Within HSE, V_Ge^{0} in Nb2Ge in I4/mcm (24-atom supercell) is found to have a mean density of states in a window of roughly ±0.4 eV centred on EF of 0.605 states/eV per atom.

A (010) slab of SnSi8C in Cm (film 7.4 angstroms in thickness) was studied in MVS, where its WF equals 5.11 eV.